First-principles data

Task: estimate the r²SCAN result for cubic Ru2MoMg (Fm-3m).
Answer: imaginary part of the dielectric constant due to interband transitions at 0.5 eV 19, imaginary part of the dielectric constant due to interband transitions at 0.75 eV 26, imaginary part of the dielectric constant due to interband transitions at 1 eV 35, imaginary part of the dielectric constant due to interband transitions at 1.25 eV 33, imaginary part of the dielectric constant due to interband transitions at 1.5 eV 38 and imaginary part of the dielectric constant due to interband transitions at 2 eV 52

Q: What does r²SCAN give for CaRh3 (C2/m)?
A: The imaginary part of the dielectric constant due to interband transitions at 0.5 eV is 147, the imaginary part of the dielectric constant due to interband transitions at 0.75 eV is 74, the imaginary part of the dielectric constant due to interband transitions at 1 eV is 54, the imaginary part of the dielectric constant due to interband transitions at 1.25 eV is 46, the imaginary part of the dielectric constant due to interband transitions at 1.5 eV is 37 and the imaginary part of the dielectric constant due to interband transitions at 2 eV is 25.

Q: What does r²SCAN give for cubic Nb2TaHf (Fm-3m)?
A: The imaginary part of the dielectric constant due to interband transitions at 0.5 eV is 65, the imaginary part of the dielectric constant due to interband transitions at 0.75 eV is 25, the imaginary part of the dielectric constant due to interband transitions at 1 eV is 19, the imaginary part of the dielectric constant due to interband transitions at 1.25 eV is 16, the imaginary part of the dielectric constant due to interband transitions at 1.5 eV is 11 and the imaginary part of the dielectric constant due to interband transitions at 2 eV is 6.1.

Q: What does r²SCAN give for orthorhombic Ir6ZrY5 (Cmmm)?
A: The imaginary part of the dielectric constant due to interband transitions at 3 eV is 8.7 and the imaginary part of the dielectric constant due to interband transitions at 5 eV is 11.

Q: What does r²SCAN give for Pd2MnIn (Fm-3m)?
A: The imaginary part of the dielectric constant due to interband transitions at 3 eV is 8.2 and the imaginary part of the dielectric constant due to interband transitions at 5 eV is 6.7.

Q: What does r²SCAN give for FrInPb (P4/nmm)?
A: The imaginary part of the dielectric constant due to interband transitions at 3 eV is 12 and the imaginary part of the dielectric constant due to interband transitions at 5 eV is 2.7.

Q: What does r²SCAN give for tetragonal ZrSiAs (P4/nmm)?
A: The imaginary part of the dielectric constant due to interband transitions at 0.5 eV is 28, the imaginary part of the dielectric constant due to interband transitions at 0.75 eV is 17, the imaginary part of the dielectric constant due to interband transitions at 1 eV is 15, the imaginary part of the dielectric constant due to interband transitions at 1.25 eV is 12, the imaginary part of the dielectric constant due to interband transitions at 1.5 eV is 11 and the imaginary part of the dielectric constant due to interband transitions at 2 eV is 12.

Q: What does r²SCAN give for orthorhombic Al4Pd2Y (Pnma)?
A: The imaginary part of the dielectric constant due to interband transitions at 3 eV is 14 and the imaginary part of the dielectric constant due to interband transitions at 5 eV is 6.7.

Q: What does r²SCAN give for rhombohedral Sn4PdIr2 (R-3m)?
A: The imaginary part of the dielectric constant due to interband transitions at 0.5 eV is 53, the imaginary part of the dielectric constant due to interband transitions at 0.75 eV is 41, the imaginary part of the dielectric constant due to interband transitions at 1 eV is 24, the imaginary part of the dielectric constant due to interband transitions at 1.25 eV is 18, the imaginary part of the dielectric constant due to interband transitions at 1.5 eV is 14 and the imaginary part of the dielectric constant due to interband transitions at 2 eV is 14.

Q: What does r²SCAN give for Hf2NbRu5B2 (P4/mbm)?
A: The imaginary part of the dielectric constant due to interband transitions at 0.5 eV is 20, the imaginary part of the dielectric constant due to interband transitions at 0.75 eV is 11, the imaginary part of the dielectric constant due to interband transitions at 1 eV is 13, the imaginary part of the dielectric constant due to interband transitions at 1.25 eV is 15, the imaginary part of the dielectric constant due to interband transitions at 1.5 eV is 20 and the imaginary part of the dielectric constant due to interband transitions at 2 eV is 30.

Q: What does r²SCAN give for orthorhombic Ga3Zn2Mg3 (Cmcm)?
A: The imaginary part of the dielectric constant due to interband transitions at 3 eV is 15 and the imaginary part of the dielectric constant due to interband transitions at 5 eV is 2.8.

Q: What does r²SCAN give for orthorhombic Sn5MgCa (Cmmm)?
A: The imaginary part of the dielectric constant due to interband transitions at 3 eV is 8.2 and the imaginary part of the dielectric constant due to interband transitions at 5 eV is 4.0.